| crystal | space group | system | functional | remark | result |
|---|---|---|---|---|---|
| Li2ThGeSeS3 | Pm | - | HSE | - | maximum zone-centre phonon frequency ω_max of the modelled cell 324.0 cm^-1 |
| K2PdCl3Br | Amm2 | - | GGA-PBEsol | - | maximum zone-centre phonon frequency ω_max of the modelled cell 333.6 cm^-1 |
| Tl5P3S3 | Pmm2 | - | GGA-PBEsol | - | maximum zone-centre phonon frequency ω_max of the modelled cell 314.2 cm^-1 |
| BeZn3Te4 | P-43m | - | r2SCAN+D3(BJ)-ATM | - | maximum zone-centre phonon frequency ω_max of the modelled cell 420.0 cm^-1; mixing energy relative to ZnTe and BeTe in the F-43m structure 12.40 meV/atom |
| Fr2Cs3HBr4 | Cm | - | r2SCAN+D4 | - | maximum zone-centre phonon frequency ω_max of the modelled cell 437.6 cm^-1 |
| AuSI | P-1 | - | r2SCAN+D3(BJ) | - | maximum zone-centre phonon frequency ω_max of the modelled cell 399.8 cm^-1 |
| Be4SeO3 | P-43m | - | r²SCAN | - | maximum zone-centre phonon frequency ω_max of the modelled cell 961.1 cm^-1; mixing energy relative to BeSe and BeO in the F-43m structure 456.5 meV/atom |
| HfAu2CuZn2 | C2/m | - | SevenNet-l3i5 (machine-learned potential) | - | maximum zone-centre phonon frequency ω_max of the modelled cell 192.4 cm^-1 |
| Mg2Al3GaO8 | R-3m | - | r²SCAN | - | maximum zone-centre phonon frequency ω_max of the modelled cell 750.6 cm^-1; mixing energy relative to MgAl2O4 and MgGa2O4 in the Fd-3m structure 5.576 meV/atom |
| Sc4Ir | P-1 | - | PET-OMat-S (machine-learned potential) | - | maximum zone-centre phonon frequency ω_max of the modelled cell 253.2 cm^-1 |
| CsRbHfBr4I2 | Cm | - | r²SCAN | - | maximum zone-centre phonon frequency ω_max of the modelled cell 195.2 cm^-1; mixing energy relative to Rb2HfBr4I2 and Cs2HfBr4I2 in the C2/m structure 2.537 meV/atom |
| Be6TeO5 | P31m | - | PET-OMAD-S (machine-learned potential) | - | maximum zone-centre phonon frequency ω_max of the modelled cell 824.0 cm^-1 |
| Ba2ZrSnO6 | Fm-3m | - | GGA-PBEsol | - | maximum zone-centre phonon frequency ω_max of the modelled cell 771.3 cm^-1 |
| Sb2S2Te | C2/m | - | rVV10 | - | maximum zone-centre phonon frequency ω_max of the modelled cell 238.8 cm^-1 |
| ScTeSe | P1 | - | PET-OMat-S (machine-learned potential) | - | maximum zone-centre phonon frequency ω_max of the modelled cell 238.1 cm^-1; mixing energy relative to ScTe2 and ScSe2 in the Immm structure 22.31 meV/atom |
| ScNbO4 | C2/c | - | r²SCAN | - | maximum zone-centre phonon frequency ω_max of the modelled cell 807.4 cm^-1 |
| Ca3SiO | Pm-3m | - | SevenNet-l3i5 (machine-learned potential) | - | maximum zone-centre phonon frequency ω_max of the modelled cell 333.7 cm^-1 |
| NiAu3 | C2/m | - | PET-OMat-S (machine-learned potential) | - | maximum zone-centre phonon frequency ω_max of the modelled cell 225.3 cm^-1 |
| CsAcSe2 | R-3m | - | r2SCAN+D3(BJ)-ATM | - | maximum zone-centre phonon frequency ω_max of the modelled cell 148.4 cm^-1 |
| KYSe2 | C2/m | - | GGA-PBEsol | doubtful: it relaxed to a cell whose proportions differ from the given one's by over 8% | maximum zone-centre phonon frequency ω_max of the modelled cell 218.7 cm^-1 |
| AlGe3C3N | Pm | - | HSE | - | maximum zone-centre phonon frequency ω_max of the modelled cell 803.7 cm^-1 |
| HfZr2SeS5 | Cm | - | rVV10 | - | maximum zone-centre phonon frequency ω_max of the modelled cell 306.2 cm^-1; mixing energy relative to HfZr2Se6 and HfZr2S6 in the P-31m structure 1.335 meV/atom |
| MnZnTe2 | P-4m2 | - | r2SCAN+rVV10 | - | maximum zone-centre phonon frequency ω_max of the modelled cell 225.4 cm^-1; largest local magnetic moment (spin contribution) 4.280 Bohr magnetons |
| SrCd2GeSi | Fmm2 | - | PET-OMAD-S (machine-learned potential) | - | maximum zone-centre phonon frequency ω_max of the modelled cell 328.1 cm^-1 |
| InBr3 | C2/m | - | optB88-vdW | - | maximum zone-centre phonon frequency ω_max of the modelled cell 199.2 cm^-1 |
| FeGe | Pm-3m | - | HSE | - | maximum zone-centre phonon frequency ω_max of the modelled cell 314.1 cm^-1 |
| RuIr3 | P4/mmm | on the lattice of FeIr3 | MACE-MPA-0 (machine-learned potential) | - | maximum zone-centre phonon frequency ω_max of the modelled cell 218.9 cm^-1 |
| CaRh3SnGe | P-6m2 | - | GGA-PBEsol | - | maximum zone-centre phonon frequency ω_max of the modelled cell 310.6 cm^-1 |
| Mn3ZnS2Te2 | Pm | +1.2% shear strain between [001] and [010] | MACE-MPA-0 (machine-learned potential) | - | maximum zone-centre phonon frequency ω_max of the modelled cell 278.6 cm^-1 |
| Sr2CaF6 | Immm | - | r2SCAN+D3(BJ)-ATM | - | maximum zone-centre phonon frequency ω_max of the modelled cell 355.3 cm^-1 |
| Ba2SeS | P4/mmm | - | MACE-MPA-0 (machine-learned potential) | - | maximum zone-centre phonon frequency ω_max of the modelled cell 169.3 cm^-1 |
| RbSnInBr2Cl4 | C2 | - | HSE | - | maximum zone-centre phonon frequency ω_max of the modelled cell 238.2 cm^-1 |